DFT results

Calculations on trigonal Al2AsP (P3m1, trigonal) ((10-10) in-plane biaxial strain of +3%) with GFN1-xTB (tight binding) yield a strain energy per atom of 14.92 meV per atom and an average in-plane normal stress (+ tensile, − compressive) of 3.552 GPa.
Calculations on trigonal In4TeSe2S (P3m1, trigonal) (-2.4% strain applied along the [1-100] axis) with PBE+D3(BJ) yield a strain energy per atom of 2.860 meV per atom and a uniaxial stress σ (positive in tension) of -1.257 GPa.
Calculations on Ta2Nb2AsP3 (C2) (-3% uniaxial strain along [010], other dimensions held) with DFT (PBEsol) yield a strain energy per atom of 14.11 meV per atom and a uniaxial stress σ (positive in tension) of -9.256 GPa.
Calculations on layered Li2MnO3 (C2/m, monoclinic) (+1.6% strain applied along the [010] axis) with CHGNet 0.3.0 (machine-learned potential) yield a strain energy per atom of 1.033 meV per atom and a uniaxial stress σ (positive in tension) of 2.413 GPa.